We ran r²SCAN+rVV10 on ThCr2O6 (space group No. 70) and found that its total magnetic moment per atom is 0.00 μB per atom.
We ran r²SCAN+U+rVV10 on Ca2Cr2O5 (space group Ima2) and found that its total magnetic moment per atom is 0.00 μB per atom.
We ran DFT-r2SCAN on SnHgSr (space group No. 186) and found that its calculated bandgap energy is 0.00 eV.
When AlIn2LiCl6 (space group No. 225) is calculated with r²SCAN+rVV10, the formation energy per atom is -1.56 eV atom⁻¹.
We ran DFT-r2SCAN on Rb7CuF9 (space group C2/m) and found that its total magnetic moment per atom is 0.00 μB per atom.
When Ca2NI (space group No. 166) is calculated with DFT-PBE, the total magnetic moment per atom is 0.00 μB per atom.
When InCdKAs2 (space group No. 119) is calculated with HSEsol, the total magnetic moment per atom is 0.00 μB per atom.
When CaTi4O9 (space group P4/m) is calculated with DFT-r2SCAN, the volume is 10.9 A^3/atom.
When FeF3 (space group No. 148) is calculated with DFT-HSE06, the calculated minimum vertical gap between the valence and conduction bands is 5.24 eV and the mass per unit volume is 2.89 g/cm³. Experiment gives FeF3 (D0_12, R-3c) a density of 3.52 g/cm³.
We ran PET-MAD, harmonic (on a structure that the potential relaxed and DFT didn't) on Te11Cl2 (space group No. 5) and found that its minimum optical mode frequency at Γ from a machine-learning force field (MLFF, imaginary modes negative) is 17 1/cm, its highest Γ-point phonon frequency without LO-TO splitting (machine-learning potential) is 295 1/cm, its lowest phonon frequency at cell-doubling wavevectors from a machine-learning potential (negative if imaginary) is 6 1/cm, its largest imaginary phonon frequency from a machine-learning potential (given as negative, 0 if none) is 0 1/cm, its highest phonon frequency from a machine-learned interatomic potential is 295 1/cm and its average phonon frequency from a machine-learning interatomic potential is 96 1/cm.
When Cs2PdBi2 (space group Cmcm) is calculated with r²SCAN+rVV10, the volume is 39.9 A^3/atom.
When NiSr (space group No. 194) is calculated with DFT-r2SCAN, the calculated bandgap energy is 0.00 eV.
We ran DFT-PBE on TiCl3 (space group Pnma) and found that its mass per unit volume is 2.31 g/cm³, its E_hull (compound itself excluded from the hull) is 189 meV per atom, its atomisation energy per atom is 3.88 eV atom⁻¹ and its density of states at the Fermi energy is 0.50 per eV per atom. Measurements on TiCl3 (phase not stated) find a density of 2.6 g/cm³ and a cohesive energy of 3.93 eV per atom (heats of formation).
We ran DFT-r2SCAN on Be4FeCr (space group No. 164) and found that its mass per unit volume is 4.41 g/cm³, its E_hull (compound itself excluded from the hull) is 50 meV per atom, its atomisation energy per atom is 4.10 eV atom⁻¹ and its density of states at the Fermi energy is 0.27 per eV per atom.
When Al2Hf (space group No. 227) is calculated with DFT-r2SCAN, the formation energy per atom is -0.51 eV atom⁻¹.
When AgWF8 (space group P21) is calculated with r²SCAN+U, the volume is 16.5 A^3/atom.